## bare m-HfO2(-111) surface, surface Hf atom (bonded to 6 O, and to N of the adsorbate; 1.1 Å below the adsorbate-free surface's top heavy atom) beside intact adsorbed NH3, coverage 0.76 per nm²
r2SCAN+rVV10 results
shortest bond length Hf-O: 2.08 Å
longest bond length Hf-O: 2.30 Å
bond length Hf-N (to the adsorbate): 2.34 Å